First-principles data

Within RPBE, substitutional Sb on the Pb site in PbGe3 in P-4m2 (sublattice concentration 1/8) is found to have a N(E) within ~0.4 eV of EF of 0.152 states/eV per atom.

Within PBE, neutral Nb on the Sb site in Nb6AlSb in Pm-3 (calculated in a cell of 32 atoms) is found to have a N(E) within ~0.4 eV of EF of 1.045 states/eV per atom.

A neutral H interstitial in Sc7Cl10 in C2/m (51-atom cell) was studied in PBEsol, where its N(E) within ~0.4 eV of EF equals 0.542 states/eV per atom.

An ultrathin sheet of TaMoTe4 was studied in r2SCAN (remark: doubtful), where its N(E) within ~0.4 eV of EF equals 0.503 states/eV per atom.

CoNi2Sn2S2 in C2/m was studied in PBE, where its N(E) within ~0.4 eV of EF equals 0.577 states/eV per atom, its near-EF spin polarization equals -12.14 % and its largest single-site spin moment (m_max) equals 0.554 μ_B.

corundum-type titanium(III) oxide in R-3c was studied in PBE (remark: doubtful), where its N(E) within ~0.4 eV of EF equals 0.500 states/eV per atom.

Substitutional Ga on the Cd site in CdNiS2 in P3m1 (dopant: Ga, 11.1%) was studied in PBE (remark: doubtful: the average over energy may be far from the value at the Fermi level itself, and can even change the other way), where its N(E) within ~0.4 eV of EF equals 0.673 states/eV per atom and its near-EF spin polarization equals -36.71 %.

Within PBEsol, TaSe4 in P4/mcc is found to have a N(E) within ~0.4 eV of EF of 0.272 states/eV per atom.

Substitutional Pb on the Cu site in copper aluminum ditelluride in R-3m (sublattice concentration 1/7) was studied in SCAN (remark: doubtful), where its N(E) within ~0.4 eV of EF equals 0.288 states/eV per atom.

Fe substituting for Co in Co2NiSi6 in P-3m1 (12.5% Fe) was studied in r2SCAN, where its N(E) within ~0.4 eV of EF equals 0.276 states/eV per atom.

A neutral Ru vacancy defect in RuNiGe4 in R-3m (calculated in a cell of 24 atoms) was studied in r2SCAN, where its N(E) within ~0.4 eV of EF equals 0.431 states/eV per atom.

Substitutional P on the N site in Hf2Mo2CN in Cmmm (sublattice concentration 1/4) was studied in LDA, where its N(E) within ~0.4 eV of EF equals 0.624 states/eV per atom.

Within r2SCAN, Li substituting for Cu in NaCu2 in Fd-3m (1 in 16) is found to have a N(E) within ~0.4 eV of EF of 0.274 states/eV per atom.

A neutral Sb vacancy defect (5-fold site) in SrCu2Sb2 in P4/nmm (calculated in a cell of 30 atoms) was studied in PBE (remark: doubtful), where its N(E) within ~0.4 eV of EF equals 0.271 states/eV per atom.

Within r2SCAN, B substituting for C in TiNbC2 in R-3m (12.5% B) is found to have a N(E) within ~0.4 eV of EF of 0.289 states/eV per atom.

Within r2SCAN, Li2NiIn in F-43m is found to have a N(E) within ~0.4 eV of EF of 0.416 states/eV per atom.